First-principles data

Formula, Space group, Functional, Enthalpy of formation [eV atom⁻¹]
La1 Na1 Te2, "R-3m, No. 166", r2SCAN, -1.67
Cd1 Hg1 Se4 Zn2, "P-42m, No. 111", PET-MAD-S 1.6 (machine-learned potential), -0.68